LiTiCl3 [P6322, #182]
functional: r2SCAN+U
density: 2.52 g cm⁻³
formation energy with respect to competing phases: 60 meV per atom